Computed values

Crystal	Space group	System	Functional	Remark	Result
clean (0001) surface of ruthenium	-	reaction AlMe3 → C3H8Al* + H* (by C-H scission; AlMe3 = trimethylaluminium) at a full inhibitor layer of bis(dimethylamino)dimethylsilane (bound by SiMe2(NMe2)2 → SiC6H17N2* + ½ H2; 1.9 per nm²), 1.57 nm² slab cell, gas phase at 10 Pa	transition-state theory on rev-vdW-DF2//r2SCAN+rVV10	not checked against measurements; an unconfirmed saddle; assumes that the H is carried off; other bonds change too; the inhibitors move aside, over an unknown barrier; with estimated vibrations	log10 of net reaction events per site per second at 150 °C, disregarding competing reactions 4.5; log10 of net reaction events per site per second at 250 °C, disregarding competing reactions 4.2; log10 of net reaction events per site per second at 350 °C, disregarding competing reactions 3.6
SiC	F-43m, #216	sheared along [-1-12] on (111), cell otherwise free to relax	r²SCAN	-	stored elastic energy under 33.2% shear deformation 679.0 meV atom⁻¹; stored elastic energy under 35% shear deformation 730.2 meV atom⁻¹
Cl-terminated Si(001)-(2×1) except at the reaction site	-	reaction SiH2Cl2(g) → SiHCl2* + H* (dissociative adsorption) at the two atoms of one dimer (bare Si and bare Si), 2.36 nm² surface cell	HSE06-D3(BJ)//r2SCAN+rVV10 with a ωB97M-V cluster correction	not checked against measurements	adsorption energy before reaction (negative if bound) -0.80 eV; energy of the product relative to the separated reactants -2.36 eV
CsCl-type AlRu	-	Ni substitutional on Al	GGA-PBEsol	not checked against measurements	relaxation volume ΔV_rel -2.5 Å³; biaxial strain coefficient of the formation energy, (001) plane, tensile strain positive 36 meV/%; strain derivative of the defect formation energy under uniaxial tension along [100] 12 meV/%
amorphous In-Zn-O with In:Zn = 1:2	-	Zn atom (bonded to 4 O; 3.66 Å from the defect) at interstitial H (charge +1; as a hydroxyl; nearest metals Zn at 2.3 Å, In at 2.6 Å, In at 2.8 Å, In at 2.9 Å and Zn at 3.2 Å)	r²SCAN	not checked against measurements; a learned potential made the glass; without the cell's charged background, about 0.2 eV higher per unit of positive charge; with the core hole its sign may differ	initial-state chemical shift of the Zn 1s binding energy from its mean in the defect-free film 0.04 eV; defect-induced initial-state shift in the Zn 1s binding energy of the same atom 0.02 eV
reaction of NiCl2 with HCOOH to form Ni(HCOO)Cl and HCl in the gas phase	-	-	ωB97M-V//ωB97X-D3(BJ)	this method missed its lab check on activation energies; the saddle lies below the separated products	enthalpic barrier at 298 K from infinitely separated reactants along the triplet reaction path -23.6 kJ/mol
cleavage of chlorine from surface-bound SiCl3I, with SiCl2I and Cl both staying adsorbed, on Mo3Si(110) terminated by silicon	-	-	harmonic transition-state theory on RPBE//rev-vdW-DF2	DFT didn't follow the whole path	log10 of the reverse rate constant in s⁻¹ at 300 °C, per site at unit coverages 1.2; log10 of the reaction probability per gas-surface collision at 300 °C -9.4
GaN (wurtzite), Sc content 16.7% of cation sites	-	zero external stress, random alloy modelled by one Ga40Sc8N48 SQS	HSE	this method missed its lab check	calculated bandgap energy (counting any defect levels) 3.5 eV
β-ZrF4(-111)	-	reaction Zr* + F* + Zn(C2H5)2(g) → Zr(C2H5)* + ZnF(C2H5)(g) at a top Zr atom (originally bonded to 6 F), 1.80 nm² cell	HSE06-D3(BJ)//r2SCAN+rVV10	not checked against measurements	reaction energy of ligand uptake 1.06 eV
gas-phase reaction Ti(CF3)Cl3 → TiCl3 + CF3	-	-	a collision-limit estimate on PBE0-D3(BJ)	not checked against measurements	upper-bound log10 k(p→∞) at 200 °C, with k in s⁻¹ -0.5; upper-bound log10 k(p→∞) at 300 °C, with k in s⁻¹ 2.9; upper-bound log10 k(p→∞) at 400 °C, with k in s⁻¹ 5.3
the aqueous cleavage of the Si-F bond of Si(OSiH3)3-F (a cluster model of fluorinated SiO2) by water (helped by H3PO4)	-	3 further explicit waters, etchant at 1 mol/L, associative path	ωB97M-V/SMD//B3LYP-D4	this method missed its lab check	gas-phase electronic energy component of the Gibbs free energy of activation at 25 °C -14.1 kJ/mol; solvation part of ΔG_act (continuum model, T = 25 °C) 17.3 kJ/mol; contribution of the zero-point energy change to the free energy of activation at 25 °C 4.9 kJ/mol; thermal enthalpy term in the activation free energy at 25 °C -4.1 kJ/mol; −TΔ‡S (25 °C) 67.5 kJ/mol
the reaction Al(CH3)3* → Al(CH3)2* + CH3* on Al/Ni-terminated NiAl(110) precovered with 3.7 (Cp) per nm²	-	1.64 nm² cell	optB88-vdW//rev-vdW-DF2	the same calculation in rev-vdW-DF2 missed its lab check on clean surfaces' barriers; the barrier may be too high, as the path starts above the reactants' lowest state; the saddle has no imaginary mode on a rigid slab; the saddle is mainly another motion than the bond's breaking; it binds differently on the clean surface; the clean surface's cell may differ in width	ETS(covered) − ETS(clean), both relative to the gas phase 1.09 eV
CHNH2(ads) → NH2(ads) + CH(ads) on TiSi(210) (Si termination, cell axes b < c < a)	-	-	r2SCAN+rVV10//rev-vdW-DF2	the same calculation in rev-vdW-DF2 missed its lab check	Ea from the adsorbed reactant 1.16 eV
carbon-doped oxide (SiCOH) with two CH3 for every three Si (amorphous Si27C18O45H54 model)	-	reaction Si-O + HF → Si-F + H-O of one molecule with one Si-O bond, attack on Si bonded to 3 O and 1 C, cleaving one typical 1.63 Å bond to O that bridges 2 Si at 148°	r2SCAN on r2SCAN+rVV10 geometries	the same calculation in r2SCAN+rVV10 missed its lab check on reaction energies; the glass is a bond-switching model	energy of reaction from the separated gas molecule and glass, negative when energetically favored -0.25 eV
free-standing 2H-WSe2 monolayer with an adsorbed H atom	-	-	rev-vdW-DF2	-	ground-state charge for electron chemical potential at midgap 0.00 e
one Hf atom on a substrate-free 1H-NbS2 single layer with an isolated S vacancy in the upper atomic plane of S	-	initial adsorption site, atom arriving from below	rev-vdW-DF2	-	electrons lost by Hf according to Bader charge analysis 1.63 e; Hirshfeld spin population of Hf, N↑ − N↓ 0.00 Bohr magnetons; net spin moment 0 Bohr magnetons; d_min(Hf–S) 2.31 Å; d_min(Hf–Nb) 3.10 Å